| formula | symmetry | case | theory | remark | surface energy σ [J/m²] |
|---|---|---|---|---|---|
| BeAl2Te4 | I-4 | (110) surface | r²SCAN | may be polar | 0.51 |
| CaMgF₄(001) surface | P2₁/c, no. 14 | - | r²SCAN | - | 0.74 |
| A15 Ta₃Sn(210) surface | - | - | r²SCAN | - | 2.24 |
| Ba2TiOF6 | C2/m | (31-2) surface | r2SCAN+U+rVV10 | - | 0.49 |
| AgBiOSe(101) surface | P4/nmm, no. 129 | - | r²SCAN | - | 0.49 |
| Cu₂C₆N₅H₄Br(001) surface | Cc, no. 9 | - | r2SCAN+rVV10 | - | 0.36 |
| RbPb₂Sn₂(101) surface | I4/mmm, no. 139 | - | r2SCAN+rVV10 | - | 0.41 |
| KSmS₂(10-17) surface | R-3m, no. 166 | - | r2SCAN+rVV10 | - | 0.61 |
| Mg₅Ta₃N₈(01-12) surface | R-3m, no. 166 | - | r²SCAN | - | 1.28 |
| Li2Y4InGe4 | C2/m | (001) surface | r²SCAN | - | 0.87 |
| DyHfB₄(10-12) surface | P6/mmm, no. 191 | - | r²SCAN | - | 2.50 |
| Nb7B4C4 | Immm | (001) surface | r²SCAN | - | 1.54 |